Simulation summary

According to DFT-r2SCAN, a neutral Zr vacancy in Zr2TaC (space group P63/mmc) (32-atom cell, from the pure elements) has a defect formation energy of 4.58 eV.

According to LAK, Li6AsPO8 (space group Pm) (remark: doubtful: it includes the strain energy of another functional's geometry) has a formation energy referenced to the Pmn21 phases of Li3PO4 and Li3AsO4 of 2.383 meV/atom.

According to DFT (LDA), Cd6ZnTe7 (space group #8) has a theoretical max. energy gap near E_F of 0.441 eV and a theoretical energy gap between occupied and unoccupied states of 0.441 eV.

At the HSE06@PBE level, Sn_{Bi} in rhombohedral BiAlO3 (1 out of 8) shows a theoretical max. energy gap near E_F of 1.315 eV, a theoretical energy gap between occupied and unoccupied states of 1.042 eV, a net μ_spin per cell of 0.999 μB and a maximum atom-resolved spin moment of 0.266 μB.

According to DFT-PBE, GaAl3B2P6 (space group #8) has a mean nearest-neighbour (NN) separation for phosphorus of 2.088 Å.

According to DFT-PBEsol, the CoV2Se4 (010) surface (space group #12) (film thickness 6.7 Å) has a work function of 4.90 eV.

At the DFT-PBE level, the RuPdNiSi6 (100) surface (space group #107) (film thickness 5.9 Å) shows a work function of 4.73 eV.

According to optB88-vdW, In3GaBi4 (space group I-42m) has an electronic DOS in a window of about ±0.2 eV centered on the Fermi energy of 0.274 states/eV per atom.

At the HSE06@PBE level, the GeSiO4 (001) surface (space group #113) (film thickness 11.1 Å) shows a theoretical electronic band gap of 2.78 eV.

At the DFT (LDA) level, neutral V_{N} (site 3 of 3) in Hf4Zr2C3N3 (space group #8) (calculated in a cell of 24 atoms) shows an electronic DOS in a window of about ±0.4 eV centered on the Fermi energy of 0.238 states/eV per atom.

According to PW91, CrB4 (space group Immm) has an electronic DOS in a window of about ±0.4 eV centered on the Fermi energy of 0.133 states/eV per atom.

At the DFT-r2SCAN level, SnSi3O8 (space group C2/m) shows an atomic volume of 8.8 Å3/atom.

According to SCAN, the Co2HfSi2 (100) surface (space group #139) (film thickness 7.4 Å) has a theoretical electronic band gap of 0.00 eV.

At the DFT-PBEsol level, a neutral Sb vacancy in a sheet of Sb2Se2Te (35-atom cell, from the pure elements) (remark: doubtful) shows a defect formation energy of 1.75 eV.

At the revTPSS level, neutral V_{Mo} (site 1 of 2) in WMoN2 (space group #156) (calculated in a cell of 32 atoms) shows an electronic DOS in a window of about ±0.4 eV centered on the Fermi energy of 0.355 states/eV per atom.

According to DFT-PBEsol, Fe3Co3NiPd2 (space group P31m) has an atomic volume of 11.8 Å3/atom.

According to DFT-PBEsol, FeB-type hafnium monosilicide has a formation energy per atom of -0.90 eV atom⁻¹. As measured, it has a formation enthalpy of -0.73719 eV/atom.

At the r²SCAN+D3(BJ) level, P substituting for Se (next to 3 Bi) in Bi3Sb3Se4Te5 (space group P1) (1 in 8) shows a unit-cell edge length a of 4.173 Å, a unit cell dimension b of 10.46 Å, a cell length c of 11.19 Å, an average distance from the dopant site to its 3 nearest neighbors of 2.707 Å and a per-atom volume change ΔV/V_0 of -1.741 %.

According to DFT (LDA), O_{N} (site 2 of 4) in Sc2AlInN4 (space group #25) (1 out of 16) (remark: doubtful: the cells may differ in a second way, such as a distortion that only some of them made, so their differences needn't come from the stated change) has a unit-cell edge length a of 3.100 Å, a unit cell dimension b of 4.448 Å, a cell length c of 6.187 Å, an average distance from the dopant site to its 6 nearest neighbors of 2.266 Å and a per-atom volume change ΔV/V_0 of -0.004 %.

According to DFT-PBEsol, neutral V_{Si} (site 2 of 2) in Si6Sn3GeC2 (space group #143) (36-atom supercell, elemental reference states) has a defect formation energy of 3.03 eV.

At the DFT-PBEsol level, the (0001) surface of Ce2O3 (space group P-3m1) (11.9 Å film) shows a spin polarization ratio near the Fermi energy of 97.65 % and a maximum atom-resolved spin moment of 0.913 μB.

According to r²SCAN+rVV10, WMoTe4 (space group Pmmn) (remark: doubtful: it includes the strain energy of another functional's geometry) has a formation energy per atom of -0.18 eV atom⁻¹.

According to HSE06@PBE, neutral V_{Zn} in zinc tin diarsenide (space group #156) (calculated in a cell of 36 atoms) has a net μ_spin per cell of 0.000 μB and a maximum atom-resolved spin moment of 0.000 μB.

At the DFT (LDA) level, the Al4P3As (11-20) surface (space group #160) (film thickness 5.9 Å) shows a theoretical electronic band gap of 0.26 eV.

According to DFT-r2SCAN, LaPtIn (space group #189) has an electronic DOS in a window of about ±0.2 eV centered on the Fermi energy of 0.741 states/eV per atom.

According to DFT-PBE, Nb_{Ta} in TaWMo (space group #107) (1 out of 9) (remark: doubtful: it includes the strain energy of another functional's geometry) has an energy of substitution of 0.21 eV.

According to PBEsol+D3, the (111) surface of Cu (space group Fm-3m) (6.3 Å film) has a work function of 4.58 eV. Experimentally, the (111) surface of Cu (Fm-3m) has a work function of 4.85 eV ((111) face).

At the DFT-r2SCAN level, neutral Bi_{Te} (next to 3 Bi) in a sheet of Bi4Sb2Te9 (calculated in a cell of 30 atoms) shows a distance between the outermost atomic planes of 7.791 Å, an avg. 1NN radial relaxation around the defect (+ outward, − inward) of -0.109 Å and a greatest distance moved by any host atom of 0.162 Å.

According to DFT-PBE, the PtAgCu3 (11-20) surface (space group #160) (film thickness 4.1 Å) has a mean nearest-neighbour (NN) spacing of 2.530 Å, a distance between the top and bottom atomic planes of the slab of 3.014 Å and a shortest interatomic distance of 2.382 Å.

According to DFT-PBEsol, C_{N} (next to 2 Hf and 4 Ti) in HfTi5N6 (space group #2) (1 out of 12) has an energy of substitution of 1.79 eV.

According to DFT-r2SCAN, CoRuPt2Ni4Si8 (space group #8) has a formation energy per atom of -0.54 eV atom⁻¹.

At the DFT-PBEsol level, a (100) film of Pt2Ni3 (about 8 Å thick ({211} on the underlying cubic axes), with Au for the outermost Pt) shows a magnetic moment per atom of 0.51 μB per atom.